Calculated properties

crystal; symmetry; case; method; theoretical smallest direct gap [eV]; experiment
Pb4SnTe5; Imm2; on the lattice of Cd4SnTe5; HSE06; 0.703; Pb0.8Sn0.2Te (alloy, Fm-3m): band gap = 0.21 eV (300 K, p-type, near-surface region, from extrapolation of capacitance curve, electrolyte capacitance-voltage)
C10H8I2N2Pt; C2/c; at 2 GPa; r²SCAN+D3(BJ); 1.697; -